Calculated properties

* orthorhombic NbMoAs2 [Imm2], periodic 1/1 multilayer: PBEsol near-Fermi-level density of states (DOS, window half-width ≈ 0.4 eV) 0.443 states/eV per atom, polycrystalline shear modulus in the Voigt-Reuss-Hill approximation 102.4 GPa, isotropic Young's modulus in the Voigt–Reuss–Hill (VRH) scheme 260.5 GPa, ω_max(Γ) of the simulation cell 301.2 cm-1, Poisson's ratio (Voigt–Reuss–Hill average) 0.272, polycrystalline longitudinal sound velocity 6.184 km/s
* triclinic Nb4Se3S3 [P-1], periodic 2/2 multilayer: GFN1-xTB (tight binding) (remark: doubtful: the cells may differ in a second way, such as a distortion that only some of them made, so their differences needn't come from the stated change) near-Fermi-level density of states (DOS, window half-width ≈ 0.4 eV) 1.030 states/eV per atom
* CdI2-type zirconium ditelluride: r2SCAN+rVV10 near-Fermi-level density of states (DOS, window half-width ≈ 0.4 eV) 0.262 states/eV per atom
* β-molybdenum digermanide: LDA near-Fermi-level density of states (DOS, window half-width ≈ 0.4 eV) 0.256 states/eV per atom
* rhombohedral TiNi4 [R-3m]: PBEsol near-Fermi-level density of states (DOS, window half-width ≈ 0.4 eV) 1.413 states/eV per atom, near-E_F spin polarization -32.65 %, max. atomic spin moment m_s 0.560 Bohr magnetons
* hexagonal NbIr3 [P63/mmc]: LDA near-Fermi-level density of states (DOS, window half-width ≈ 0.4 eV) 0.437 states/eV per atom
* monoclinic CrTi2HfC2N2 [Cm], periodic 2/2 multilayer: r2SCAN near-Fermi-level density of states (DOS, window half-width ≈ 0.4 eV) 0.211 states/eV per atom, near-E_F spin polarization -28.17 %, max. atomic spin moment m_s 2.436 Bohr magnetons
* tetragonal BaLa2O2 [I4/mmm]: PBEsol near-Fermi-level density of states (DOS, window half-width ≈ 0.4 eV) 1.026 states/eV per atom
* orthorhombic Co2ZrSiGe [Cmmm], periodic 1/1 multilayer: AM05 near-Fermi-level density of states (DOS, window half-width ≈ 0.4 eV) 0.673 states/eV per atom
* TiNbFe3Pt3 [Pmm2], 1 + 1 superlattice: v2-sregTM (remark: doubtful) near-Fermi-level density of states (DOS, window half-width ≈ 0.4 eV) 0.581 states/eV per atom, near-E_F spin polarization -62.89 %, max. atomic spin moment m_s 2.470 Bohr magnetons
* hexagonal Co4PtNi [P6/mmm]: r2SCAN near-Fermi-level density of states (DOS, window half-width ≈ 0.4 eV) 0.777 states/eV per atom, near-E_F spin polarization -68.80 %, max. atomic spin moment m_s 2.093 Bohr magnetons
* monoclinic Zr2HfTiSi4 [Pm], periodic 1/1 multilayer: rev-vdW-DF2 near-Fermi-level density of states (DOS, window half-width ≈ 0.4 eV) 0.347 states/eV per atom
* orthorhombic InAu2Bi [Amm2]: HSE06 near-Fermi-level density of states (DOS, window half-width ≈ 0.4 eV) 0.343 states/eV per atom
* YNi2Ge2 [P4/nmm]: HSE12s near-Fermi-level density of states (DOS, window half-width ≈ 0.4 eV) 0.362 states/eV per atom
* A15 V3Sn: r2SCAN+rVV10 near-Fermi-level density of states (DOS, window half-width ≈ 0.4 eV) 1.259 states/eV per atom
* trigonal Ni2Sn3 [P-3m1]: WC near-Fermi-level density of states (DOS, window half-width ≈ 0.4 eV) 0.553 states/eV per atom
* tetragonal Mo2IrCo [P4/mmm]: TASK near-Fermi-level density of states (DOS, window half-width ≈ 0.4 eV) 0.609 states/eV per atom
* tetragonal NiZnGa [P42/mmc]: HSE06 near-Fermi-level density of states (DOS, window half-width ≈ 0.4 eV) 0.271 states/eV per atom
* tetragonal Pt2AuIn [I4/mmm]: TM near-Fermi-level density of states (DOS, window half-width ≈ 0.4 eV) 0.300 states/eV per atom
* orthorhombic NdCo2In [Pmma]: PBEsol (remark: doubtful: the run may have ended in a false, metastable or unconverged electronic or spin state) near-Fermi-level density of states (DOS, window half-width ≈ 0.4 eV) 2.605 states/eV per atom, near-E_F spin polarization 34.24 %
* TaIr [P4/mmm]: HSE06 near-Fermi-level density of states (DOS, window half-width ≈ 0.4 eV) 0.589 states/eV per atom
* cubic UNi4Sn [F-43m]: PBEsol+SOC near-Fermi-level density of states (DOS, window half-width ≈ 0.4 eV) 1.480 states/eV per atom
* monoclinic MgHfZr [P21/m], periodic 2/2 multilayer: MS-B86bl near-Fermi-level density of states (DOS, window half-width ≈ 0.4 eV) 0.708 states/eV per atom
* monoclinic Ti2WAl2Ga [C2/m]: PBEsol near-Fermi-level density of states (DOS, window half-width ≈ 0.4 eV) 0.704 states/eV per atom, polycrystalline shear modulus in the Voigt-Reuss-Hill approximation 95.49 GPa, isotropic Young's modulus in the Voigt–Reuss–Hill (VRH) scheme 235.6 GPa, ω_max(Γ) of the simulation cell 521.5 cm-1, Poisson's ratio (Voigt–Reuss–Hill average) 0.234, polycrystalline longitudinal sound velocity 6.240 km/s